First-principles data

Formula; Case; Functional; Remark; Vertical level above valence band of 4H-SiC (charge -1 to 0) [eV]; Relaxation energy after the vertical transition (charge -1 to 0) [eV]; Mass-weighted displacement ΔQ between the charge states (0/-1) [amu^½ Å]
interstitial C near the interface of SiO2 on the polar faces of 4H-SiC (model 3); 0.9 Å into the amorphous SiO2 from interface 1, the Si face, (0001), of 4H-SiC against SiO2, bonded to 1 C + 1 H at charge +2, bonded to 1 C + 1 H + 1 Si at charge -2; HSE; "one site in one model; one charge is only metastable; the defect moves or rebonds away from this site; this method missed its lab check; includes rebonding"; 2.15; 1.31; 5.3